yttrium(III) selenide (#12)
functional: HSE
calculated widest gap in the density of states around E$_{F}$: 2.031 eV
calculated highest occupied to lowest unoccupied eigenvalue gap: 2.031 eV

Sn$_{2}$SiGe$_{2}$ (#12), (110) face, film 9.7 angstroms in thickness
functional: TM
E$_{vac}$ − E$_{F}$: 4.29 eV

CoNi3Cu2Al6 (P4mm)
functional: GGA-PBEsol
E$_{f}$: -0.51 eV atom⁻¹

VGa$_{4}$ (#229)
functional: GGA-PBEsol
E$_{f}$: -0.07 eV atom⁻¹

MnGa3 (Fmmm)
functional: r²SCAN
DOS near E$_{F}$ (about ±0.4 eV): 0.401 states/eV per atom
degree of spin polarisation around E$_{F}$: -11.33 %
Voigt–Reuss–Hill shear modulus: 26.56 GPa
E$_{VRH}$: 70.39 GPa
largest atomic spin magnetic moment: 3.696 μB
polycrystalline shear wave velocity: 1.933 km s⁻¹

SrIn$_{2}$I$_{4}$ (#12)
functional: HSE12
calculated band-gap energy: 3.37 eV

ThOHCl (#166), two-dimensional crystal, 1L
functional: MACE-MPA-0+D3(BJ) (machine-learned potential)
cleavage energy E$_{cl}$: 0.37 J/m2

Ir4As4TeSe3 (R3)
functional: MACE-MPA-0 (machine-learned potential)
cell volume per atom: 18.6 Å³ per atom

SrHfV$_{2}$O$_{8}$ (#2), neutral v$_{O}$ center (site 2 of 3), supercell size: 36 atoms
functional: DD-PBE0
calculated widest gap in the density of states around E$_{F}$: 3.693 eV
calculated highest occupied to lowest unoccupied eigenvalue gap: 3.693 eV
total spin magnetic moment of the cell: 2 μB
largest atomic spin magnetic moment: 1.337 μB

MgCd2STe2 (Immm)
functional: GGA-PBEsol
Debye temperature Θ$_{D}$ from the average sound velocity: 245.0 K

CoPt$_{3}$ (#221), Li$_{Pt}$ center, sublattice concentration 1/24
functional: HSE12
DOS near E$_{F}$ (about ±0.4 eV): 0.439 states/eV per atom
degree of spin polarisation around E$_{F}$: -8.14 %
total spin magnetic moment of the cell: 24.62 μB
largest atomic spin magnetic moment: 2.521 μB

Ba$_{2}$SrBr$_{6}$ (#157), neutral Sr$_{i}$ center, supercell size: 27 atoms
functional: r²SCAN
maximum displacement of a host atom from its unrelaxed position: 2.192 Å